First-principles data

Calculations on the reaction [CH3S]* + MoCl5 → Cl* + [CH3S]MoCl4 at a full inhibitor layer of methanethiol (bound by MeSH → CH3S* + ½ H2; 7.8 per nm²) on pristine Mo(110) (supercell area of 1.54 nm²) with rev-vdW-DF2//r2SCAN+rVV10 (remark: not checked against measurements; the separated products may be too high) yield a reaction energy from the separated reactants to the separated products of -0.39 eV.
Calculations on the reaction O-H* + Si2H6 → O-SiH2(SiH3)* + H2 on amorphous Al2O3 with 7.2 OH per nm² (1.11 nm² cell) with r2SCAN+rVV10 (remark: not checked against measurements; includes a surface proton's move; one patch of a glass that a learned potential made; the slab has a lower form) yield a reaction energy with the products still adsorbed, referenced to the separated reactants of -0.44 eV, a reaction energy from the separated reactants to the separated products of -0.35 eV, an annealed-surface reaction energy, separated reactants to separated products of -1.14 eV and an E_des of the gaseous product of 0.09 eV.
With rev-vdW-DF2//r2SCAN+rVV10, we obtain for the reaction H* + H* → H2(g) (recombinative desorption) at neighbouring atoms of two dimers in one row (Si-H and Sn-H) on otherwise bare Si(001)-(2×1) (surface supercell of 2.36 nm²) (remark: not checked against measurements; a state with two lone dangling bonds may have a lower, spin-polarized form) an E_rxn to fully separated products of 0.59 eV and a ΔE(ads. products), pre-desorption reaction energy of 0.82 eV.
Calculations on the dissociation of adsorbed CH2CNHCH2 into adsorbed CH2CNHCH and H on Rh(111) with rev-vdW-DF2 (remark: not checked against measurements) yield a ΔE_rxn (species adsorbed separately) of 0.02 eV.
With r2SCAN+rVV10, we obtain for the reaction Cl* + H* → HCl(g) (recombinative desorption) at the two atoms of one dimer (Ge-Cl and Sn-H) on Ge(001)-(2×1) with all other surface sites capped by H (surface supercell of 2.56 nm²) (remark: not checked against measurements) an E_rxn to fully separated products of 1.73 eV, a ΔE(ads. products), pre-desorption reaction energy of 1.43 eV and a desorption energy of the gas-phase product of 0.29 eV.
Calculations on the reaction BuSH → SBu* + H* (by S-H scission; BuSH = butanethiol) on pristine Ta(110) (supercell area of 1.23 nm²) with rev-vdW-DF2//r2SCAN+rVV10 (remark: not checked against measurements) yield an adsorbed-product state energy with respect to the isolated reactants (with annealing of the surface) of -4.18 eV.
Calculations on CH2CCCHCHCHCC* → CH2CCCHCHCH* + C2* on Al/Ir-terminated IrAl(110) with r2SCAN+rVV10//rev-vdW-DF2 (remark: not checked against measurements) yield a ΔE_rxn (species adsorbed separately) of 0.10 eV.
With rev-vdW-DF2//r2SCAN+rVV10, we obtain for the reaction AlMe2(OiPr) → AlMe(OiPr)* + Me* (AlMe2(OiPr) = isopropoxodimethylaluminium) at a full inhibitor layer of acetylacetone (enol) (bound by Hacac → C5H7O2* + ½ H2; 2.7 per nm²), less one molecule per cell, on pristine Cu(111) (supercell area of 1.48 nm²) (remark: not checked against measurements; the inhibitors move aside, over an unknown barrier) a reaction energy with the products still adsorbed, referenced to the separated reactants of -0.85 eV.
With optB88-vdW//rev-vdW-DF2, we obtain for the reaction CH3C(CH2)N* → CH3CN* + CH2* on Si-terminated CoSi2(111) (remark: not checked against measurements) a ΔE_rxn (species adsorbed separately) of 0.82 eV.
With rev-vdW-DF2, we obtain for the elementary step CHCC* + * → CHC* + C* on Ru(10-11) (remark: not checked against measurements) a ΔE_rxn (species adsorbed separately) of -0.85 eV.
With ωB97M-V//r2SCAN+rVV10, we obtain for the reaction O-H* + Hf(NMe2)4 → O-Hf(NMe2)3* + HNMe2 (Hf(NMe2)4 = tetrakis(dimethylamido)hafnium) at a full inhibitor layer of ethanethiol (bound by EtSH + OH* → C2H5S* + H2O; 3.3 per nm²) on amorphous HfO2 with 6.7×10¹⁴ OH/cm² (supercell area of 1.19 nm²) (remark: not checked against measurements; one patch of a glass that a learned potential made) a reaction energy with the products still adsorbed, referenced to the separated reactants of -1.11 eV and a reaction energy from the separated reactants to the separated products of -1.31 eV.
With r2SCAN+rVV10//rev-vdW-DF2, we obtain for Al(C2H5)I2(a) → AlI2(a) + C2H5(a) at the Al-terminated Al3Ta(110) surface (remark: this method puts whole depositions too far uphill) a ΔE_rxn (species adsorbed separately) of 0.51 eV.